Calculated properties

Formula	System	Theory	Remark	Result
SiOCN glass (H atomic fraction 11%, model stoichiometry Si₄₀O₄₀N₁₈C₁₀H₁₄)	reaction Si-O + CH3OH → Si-OCH3 + H-O of one molecule with one Si-O bond, at one 1.68 Å bond picked for a low product, with the attacked Si bonded to 2 O, 1 N and 1 C, and the leaving O to 2 Si at an angle of 153° to the bond, in the product	r²SCAN+rVV10	the glass is a bond-switching model	Bader charge of the attacked Si 3.04 e; Bader charge of the leaving O -1.50 e; Bader charge of the molecule's O -1.39 e; Bader charge of the transferred H 0.66 e
bare Al(111)	ordered monolayer of the phosphonic acid C6H2F5O3P (R-PO(OH)2 → RPO3H* + ½ H2, R = pentafluorophenyl), 4.15 molecules per nm², 2 per cell	rev-vdW-DF2	-	mean number of bonds to the surface 2 per molecule; mean bond length from the molecule's O to the surface's Al 1.96 Å
a-Al₂O₃-coated a-InGaZnO₄	added W atom (bonded to 6 O at 1.78 to 2.28 Å; 6.7 Å into the amorphous InGaZnO4 from the interface) at W on Ga's site with added H (charge +4; 6.7 Å into the amorphous InGaZnO4 from the interface) in a stack	hybrid DFT (HSE06)	one small model of the interface; includes a wider rearrangement of the stack	intrinsic-atomic-orbital (IAO) charge of W (ground state) 1.98 e
interstitial O atom near the interface of Al₂O₃ with Al₀.₂₅Ga₀.₇₅N(0001)	4.8 Å into the Al0.25Ga0.75N from interface 1, the Ga face, (0001), of Al0.25Ga0.75N against Al2O3, bonded to 2 Al + 2 Ga at charge +2, bonded to 3 Al at charge -2	hybrid DFT (HSE06)	one site in one model; a metastable level; includes a wider rearrangement of the stack; the defect moves or rebonds away from this site; this method missed its lab check; includes rebonding	vertical level above valence band of Al0.25Ga0.75N (charge +1 to +2) -0.20 eV; relaxation energy after the vertical transition (charge +1 to +2) 1.63 eV; mass-weighted displacement ΔQ between the charge states (+2/+1) 5.5 amu^½ Å
BaF2(111)	reaction Ba(OCH3)* + F* + CH3OH(g) → Ba(OCH3)2* + HF(g) at a top Ba atom (originally bonded to 7 F), 1.48 nm² cell	RPBE//r²SCAN+rVV10	not checked against measurements	reaction energy of the ligand's uptake 1.09 eV
hydrogenated amorphous carbon (a-C:H) with 36% H (modelled as C96H54)	reaction C=C + HCl → C(Cl)-CH of one molecule with one C=C bond, at one 1.37 Å bond picked for a low product, with the attacked C bonded to 1 H and 2 C, and the double bond's other C to 3 C at angles of 108° and 127° to the bond	r²SCAN+rVV10	this method missed its lab check on reaction energies; the glass is a bond-switching model	reaction energy (from the free gas and the empty glass, negative if favourable) -1.66 eV
inward diffusion of Si at the Al-terminated gamma-TiAl(110) surface	indices of the four-atom cell, 1.5 Si atoms/nm², from its most stable site up to 2.15 Å deep to that 2.15 to 5 Å deep	BEEF-vdW on rescaled rev-vdW-DF2 geometries	not checked against measurements; a whole plane shifted sideways, so it may depend on the slab's size; metastable, as a structure with a displaced host atom lies over 1 eV lower; the saddle leads to a state with a displaced host atom; not the effective barrier, as the route passes a lower minimum that would trap the atom	energy of the saddle point relative to the starting site (without zero-point energy) 1.02 eV
slab of GaN with Si₃N₄-covered polar faces	Si atom (bonded to 3 N at 1.76 to 1.85 Å and 1 Si at 2.58 Å; 1.7 Å from the defect's centre; 4.5 Å into the amorphous Si3N4 from the interface at the Ga face (0001) of GaN) at an N vacancy (charge -1; 3.4 Å into the amorphous Si3N4 from the interface at the Ga face (0001) of GaN) in a stack	r²SCAN ΔSCF on HSE06 geometries	atoms' shifts narrowly missed their lab check; one small model of the interface; the frozen core made Si's shifts 12% too large in test molecules	core-level Si 2p binding-energy shift (relative to the same atom without the defect) -1.93 eV
gaseous TaCl5(NH3)	name: amminepentachlorotantalum	binary-encounter-Bethe (BEB) theory on G0W0 levels//ωB97X-D3(BJ)	not checked against measurements	electron-impact ionization rate coefficient (Maxwellian electrons, kT = 2 eV) 5e-16 m³/s; electron-impact ionization rate coefficient (Maxwellian electrons, kT = 3 eV) 4.8e-15 m³/s; electron-impact ionization rate coefficient (Maxwellian electrons, kT = 5 eV) 3.4e-14 m³/s; electron-impact ionization rate coefficient (Maxwellian electrons, kT = 10 eV) 1.8e-13 m³/s
aqueous conversion of [Ta(C2O4)3(H2O)2]⁻ (dodecahedral, singlet, ligand bound by 6 carboxyl O) to [Ta(C2HO4)(C2O4)2(OH)(H2O)]⁻ (pentagonal bipyramidal, singlet, ligand bound by 5 carboxyl O, protonated at carboxyl O)	balanced by liquid water; ligand, in any protonation state: oxalate	r²SCAN-D4/SMD//B3LYP-D4 with no outer waters	not checked against measurements	standard Gibbs energy change at 25 °C 10.2 kJ/mol
hexagonal lanthanum sesquioxide	La-site Co, spin state with total moment 4 μB for defect charge 0 and 3 μB for defect charge -1	HISS	the host also self-traps holes; such values missed their lab check	vertical emission energy if radiative (hole capture at charge -1) 0.92 eV; vertical photoionization energy (hole release from charge 0) 3.70 eV
gaseous SbMe2(OSiMe3)	name: dimethyl(trimethylsiloxo)antimony	ωB97X-D3(BJ)	-	Hirshfeld charge on the Sb atom 0.40 e; Hirshfeld charge on each methyl ligand -0.07 e; Hirshfeld charge on the trimethylsiloxo ligand -0.25 e